DFT results

| formula | symmetry | method | remark | result | lab value |
|---|---|---|---|---|---|
| ordered GaTe₀.₅Se₀.₂₅S₀.₂₅ | P3m1 | PBE+D3(BJ) | - | shear modulus (Hill average) 17.44 GPa; Young's modulus (Hill average) 43.77 GPa; elastic constant C11 81.12 GPa; elastic constant C12 21.28 GPa; elastic constant C13 13.90 GPa | - |
| ScYAlN₃ | P3m1 | LDA | - | shear modulus (Hill average) 130.7 GPa; Young's modulus (Hill average) 326.0 GPa; elastic constant C11 390.5 GPa; elastic constant C12 138.5 GPa; elastic constant C13 107.6 GPa | - |
| TaNb₂C₃ | I4/mmm | SevenNet-l3i5 (machine-learned potential) | - | shear modulus (Hill average) 163.1 GPa; Young's modulus (Hill average) 415.5 GPa; elastic constant C11 513.8 GPa; elastic constant C12 274.5 GPa; elastic constant C13 133.1 GPa; elastic constant C33 649.9 GPa | - |
| CsCl-type ruthenium monosilicide | - | SevenNet-l3i5 (machine-learned potential) | - | shear modulus (Hill average) 71.29 GPa; Young's modulus (Hill average) 197.1 GPa; elastic constant C11 386.1 GPa; elastic constant C12 224.3 GPa; elastic constant C44 65.52 GPa; Poisson's ratio (Hill average) 0.382 | - |
| In₄As₃N | P-43m | PET-MAD-S 1.6 (machine-learned potential) | doubtful: differences from other cells or methods may come from unequal k-meshes, smearings or other settings | shear modulus (Hill average) 28.01 GPa; Young's modulus (Hill average) 74.04 GPa; elastic constant C11 93.96 GPa; elastic constant C12 56.67 GPa; elastic constant C44 36.81 GPa | - |
| HfZr₂N₃ | P-3m1 | PET-OMAD-S (machine-learned potential) | - | shear modulus (Hill average) 141.6 GPa; Young's modulus (Hill average) 357.4 GPa; elastic constant C11 427.4 GPa; elastic constant C12 139.2 GPa; elastic constant C13 185.3 GPa; elastic constant C33 381.3 GPa | - |
| Sr₃VMoO₇ | I4mm | MACE-MPA-0 (machine-learned potential) | - | shear modulus (Hill average) 58.78 GPa; Young's modulus (Hill average) 153.5 GPa; elastic constant C11 211.6 GPa; elastic constant C12 86.03 GPa; elastic constant C13 93.79 GPa; elastic constant C33 217.2 GPa | - |
| K2MnPI | Ima2 | MACE-MPA-0 (machine-learned potential) | not the ground state | shear modulus (Hill average) 6.04 GPa; Young's modulus (Hill average) 16.33 GPa; Poisson's ratio (Hill average) 0.351; longitudinal speed of sound in a polycrystal 3.009 km/s; transverse speed of sound in a polycrystal 1.441 km/s; elastic Debye temperature 150.1 K | - |
| HfWMoC₂ | R3m | PET-OMat-S (machine-learned potential) | - | shear modulus (Hill average) 123.0 GPa; Young's modulus (Hill average) 313.0 GPa; elastic constant C11 405.4 GPa; elastic constant C12 122.6 GPa; elastic constant C13 151.9 GPa; elastic constant C33 400.6 GPa | - |
| ordered BiSbS₁.₅Te₁.₅ | C2/m | PBE+D3(BJ) | - | shear modulus (Hill average) 21.18 GPa; Young's modulus (Hill average) 52.52 GPa | - |
| fluorite-type tin(IV) oxide | Fm-3m | r²SCAN | - | shear modulus (Hill average) 66.88 GPa; Young's modulus (Hill average) 182.6 GPa; elastic constant C11 553.1 GPa; elastic constant C12 62.50 GPa; elastic constant C44 16.22 GPa | SnO2 (P42/mnm): Young's modulus 236 GPa (298 K); SnO2 (cassiterite (rutile structure), P42/mnm): shear modulus 101.8 GPa (298 K, isotropic average) |
| cubic SrHfO3 | Pm-3m | PBEsol | - | shear modulus (Hill average) 107.3 GPa; Young's modulus (Hill average) 267.8 GPa; elastic constant C11 376.8 GPa; elastic constant C12 77.53 GPa; elastic constant C44 85.61 GPa | SrHfO3 (orthorhombic perovskite, Pnma): shear modulus 87.9 GPa (ceramic, 298 K, 91% dense, ultrasonic pulse-echo); SrHfO3 (perovskite, Pnma): Young's modulus 194 GPa |